DFT results

Compound  Symmetry  Case  Functional  Remark  Result
CrFe6Ge6  P6/mmm  -  PET-OMat-S (machine-learned potential)  -  shear modulus (Hill average) 76.98 GPa; Young's modulus (Hill average) 192.4 GPa; elastic constant C11 238.4 GPa; elastic constant C12 102.9 GPa; elastic constant C13 50.71 GPa; elastic constant C33 267.0 GPa
Ga2AlB2N5  R3m  -  r²SCAN  -  volume 9.0 Å³ per atom
CdAsI  P21/m  +3% equibiaxial strain in (001), other strain components zero  rVV10  -  density of states within about 0.2 eV of the Fermi level 0.219 states/eV per atom; energy relative to the unstrained cell 10.51 meV/atom; mean in-plane stress, positive in tension 1.500 GPa
MgVF6  P4/mmm  P4/mmm ordering, 33% unlike pairs  GGA-PBEsol  -  net moment 0.13 μB per atom
TiNi4Al5  P4/mmm  -2% biaxial strain in the (001) plane  r²SCAN  -  density of states within about 0.2 eV of the Fermi level 0.481 states/eV per atom; energy relative to the unstrained cell 7.682 meV/atom; mean in-plane stress, positive in tension -4.170 GPa
Cs2TiClBr5  I4mm  -  HSE  -  calculated band gap 2.73 eV
Mg6SeS2Te3  P31m  -  GGA-PBEsol  -  mean electron mass 0.22 electron masses
Nb6FeSb2  P-62m  fixed Zr6FeSb2 cell  HISS  -  calculated band gap 0.00 eV
MgZn2Cl6  C2/m  -0.75% biaxial strain in the (001) plane  r²SCAN  doubtful  hole mass (harmonic mean over directions) 1.153 m_e
NaNdO2  R-3m  pressurized to 9 GPa  GGA-PBEsol  -  calculated band gap 0.00 eV
FeGa  Pm-3m  -  rev-vdW-DF2  -  density of states within about 0.2 eV of the Fermi level 1.195 states/eV per atom; mean Fermi velocity 2.724 10⁵ m/s; spin polarisation near the Fermi level -72.47 %; shear modulus (Hill average) 84.36 GPa; Young's modulus (Hill average) 220.0 GPa; elastic constant C11 249.0 GPa
Rb2AgBr7  I4/mmm  -  r²SCAN  -  volume 35.9 Å³ per atom
Y4CdAuZn2  Pmm2  -  GGA-PBEsol  -  volume 22.7 Å³ per atom
Sc2Ga2SnO8  C2/m  -  GGA-PBEsol  -  calculated band gap 3.14 eV
Zr3Ga3Al2  Pmmm  -  HSE  -  volume 18.2 Å³ per atom
CoCuInSb  P2/m  +0.8% [010] uniaxial strain  WC  -  density of states within about 0.2 eV of the Fermi level 0.537 states/eV per atom